Nb2WMo in P2/m, -3.6% biaxial strain in the (100) plane | LDA | lattice constant a 2.888 Å | lattice constant b 4.319 Å | lattice constant c 5.076 Å | density 12.40 g/cm³ | mean distance to the nearest neighbour 2.665 Å | shortest distance from W to its first shell of neighbours 2.672 Å